With PET-MAD-S 1.6 (machine-learned potential), we obtain for HfZrO4 (I41/a) (-0.8% uniaxial strain along [001]) an energy relative to the unstrained cell of 0.633 meV/atom and a uniaxial stress, positive in tension of -2.364 GPa. Calculations on an ultrathin sheet of AlI$_{3}$ (aluminum triiodide) (+2% biaxial strain in its plane) with DFT (r2SCAN) yield an energy relative to the unstrained cell of 4.998 meV/atom and a mean in-plane stress, positive in tension of 0.736 N/m. With EAM (force field), we obtain for FeCo2Ni (P4/mmm) (+1% biaxial strain in the (100) plane) an energy relative to the unstrained cell of 0.646 meV/atom and a mean in-plane stress, positive in tension of 0.951 GPa. With PET-MAD-S 1.6 (machine-learned potential), we obtain for Mn$_{2}$FeNi (P4/mmm) (+0.5% biaxial strain in the (100) plane) an energy relative to the unstrained cell of 0.578 meV/atom and a mean in-plane stress, positive in tension of 1.771 GPa. Calculations on Na$_{9}$Ga$_{4}$ (Cmcm) (+1% biaxial strain in the (001) plane) with MACE-MPA-0 (machine-learned potential) yield an energy relative to the unstrained cell of 0.674 meV/atom and a mean in-plane stress, positive in tension of 0.394 GPa. With PET-OMAD-S (machine-learned potential), we obtain for YCu$_{4}$Al$_{8}$ (I4/mmm) (+3% biaxial strain in the (001) plane) an energy relative to the unstrained cell of 14.35 meV/atom and a mean in-plane stress, positive in tension of 4.917 GPa. Calculations on Al$_{7}$GaN$_{4}$P$_{4}$ (Pm) (+1.5% shear strain between [010] and [001]) with DFT-PBEsol yield an energy relative to the unstrained cell of 0.578 meV/atom and a shear stress of 0.827 GPa. Calculations on PtPdAu$_{2}$ (P2/m) (-0.75% uniaxial strain along [100]) with DFT-PBEsol yield an energy relative to the unstrained cell of 0.455 meV/atom and a uniaxial stress, positive in tension of -1.335 GPa. With PBE+D3(BJ), we obtain for Ag$_{2}$ZnPbS$_{4}$ (I$\bar{4}$2m) (+2.4% biaxial strain in the (100) plane) an energy relative to the unstrained cell of 3.114 meV/atom and a mean in-plane stress, positive in tension of 0.879 GPa. Calculations on In3PAsBi (Pm) (-1.6% biaxial strain in the (001) plane) with DFT-PBE yield an energy relative to the unstrained cell of 4.554 meV/atom and a mean in-plane stress, positive in tension of -1.459 GPa. Calculations on wolframite-type magnesium tungsten oxide (-3% biaxial strain in the (010) plane, other dimensions held) with MACE-MPA-0+D3(BJ) (machine-learned potential) yield an energy relative to the unstrained cell of 22.70 meV/atom and a mean in-plane stress, positive in tension of -11.63 GPa. Calculations on rhombohedral barium titanium oxide (R3m) (-3.6% uniaxial strain along [1-100]) with rigid-ion Morse (force field) (remark: doubtful) yield an energy relative to the unstrained cell of 13.40 meV/atom and a uniaxial stress, positive in tension of -9.406 GPa. With PBE+D3(BJ), we obtain for BiSbTe$_{3}$ (Pmc2$_{1}$) (-0.8% biaxial strain in the (001) plane) an energy relative to the unstrained cell of 0.905 meV/atom and a mean in-plane stress, positive in tension of -0.541 GPa. Calculations on PdSnSb$_{2}$ (R3m) (+0.75% shear strain between [11-20] and [1-100]) with PET-MAD-S 1.6 (machine-learned potential) yield an energy relative to the unstrained cell of 0.034 meV/atom and a shear stress of 0.068 GPa. Calculations on CoPtNi$_{2}$Si$_{4}$ (Pm) (+2% biaxial strain in the (010) plane) with GFN1-xTB (tight binding) (remark: doubtful: it relaxed to a cell whose proportions differ from the given one's by over 8%) yield an energy relative to the unstrained cell of 4.449 meV/atom and a mean in-plane stress, positive in tension of 2.393 GPa. Calculations on ε1-Cu3Ge (Pmmn) (+2.4% shear strain between [001] and [100]) with PET-OMat-S (machine-learned potential) yield an energy relative to the unstrained cell of 1.013 meV/atom and a shear stress of 1.072 GPa.